Calculated properties

| Compound | Symmetry | System | Functional | Result |
|---|---|---|---|---|
| Hf2ZrNbN4 | Cmmm | - | PBEsol | electronic DOS in a window of about ±0.2 eV centered on the Fermi energy 0.362 states/eV per atom; arithmetic mean of the Voigt and Reuss shear moduli 165.1 GPa; VRH Young's modulus 416.6 GPa; Poisson's ratio (Hill) 0.262; polycrystalline P-wave velocity 6.817 km/s; isotropic aggregate VS 3.873 km/s |
| gamma''-iron mononitride | - | +0.5% (001) biaxial strain | r2SCAN | electronic DOS in a window of about ±0.2 eV centered on the Fermi energy 0.550 states/eV per atom; mean magnitude of the group velocity on the Fermi surface 4.065 10⁵ m/s; strain energy 0.462 meV atom⁻¹; mean biaxial stress (tension positive) 1.532 GPa |
| Co2Nb | Fd-3m | +1% (111) biaxial strain | PBE | electronic DOS in a window of about ±0.2 eV centered on the Fermi energy 1.587 states/eV per atom |
| B2 AuCd | - | - | PBEsol | electronic DOS in a window of about ±0.2 eV centered on the Fermi energy 0.248 states/eV per atom; mean magnitude of the group velocity on the Fermi surface 15.30 10⁵ m/s |
| CsCl-type MgAu | - | - | PBE | electronic DOS in a window of about ±0.2 eV centered on the Fermi energy 0.284 states/eV per atom; mean magnitude of the group velocity on the Fermi surface 12.97 10⁵ m/s |
| TiMo3N2 | Imm2 | - | PBE | electronic DOS in a window of about ±0.2 eV centered on the Fermi energy 0.383 states/eV per atom |
| Ag3Ni3Mo2 | Pm | - | revTPSS | electronic DOS in a window of about ±0.2 eV centered on the Fermi energy 0.825 states/eV per atom |
| RuSi2 | Fm-3m | - | AM05 | electronic DOS in a window of about ±0.2 eV centered on the Fermi energy 0.721 states/eV per atom; mean magnitude of the group velocity on the Fermi surface 5.830 10⁵ m/s |
| ordered Hf0.25Ti0.75N | Cmmm | +1% (100) biaxial strain | r2SCAN | electronic DOS in a window of about ±0.2 eV centered on the Fermi energy 0.412 states/eV per atom; strain energy 3.518 meV atom⁻¹; mean biaxial stress (tension positive) 5.741 GPa |
| PdPtSi | P-62m | - | PBEsol | electronic DOS in a window of about ±0.2 eV centered on the Fermi energy 0.189 states/eV per atom |
| L10 PdPt | - | -0.75% (001) biaxial strain | PBE+SOC | electronic DOS in a window of about ±0.2 eV centered on the Fermi energy 1.666 states/eV per atom; mean magnitude of the group velocity on the Fermi surface 3.097 10⁵ m/s |
| W3NbC2N2 | Pmm2 | +1% (001) biaxial strain | r2SCAN | electronic DOS in a window of about ±0.2 eV centered on the Fermi energy 0.224 states/eV per atom; mean biaxial stress (tension positive) 8.412 GPa |